{"compound": "Mg2Pb", "space_group": "Fm-3m", "system": "+1% uniaxial strain along [110]", "method": "r2SCAN+D3(BJ)", "remark": "doubtful: the gap is so narrow that the bands may be crossed or inverted", "computed smallest valence-to-conduction band gap at the same k-point [eV]": 0.623}